crystal; space group; functional; cell volume per atom [A^3/atom]
YSnSbO6; P-31m; PBEsol; 13.2
AgAuSn8; P2/c; r2SCAN; 25.7